Simulation summary

At the PBEsol at r²SCAN's lattice level, interstitial C in beta-Si3N4 [P63/m] (charge +2, Cs symmetry) (remark: the structure may be metastable in r2SCAN) shows an interatomic distance d_C–N from the defect C, averaged over 2 adjacent N atoms of 1.398 Å.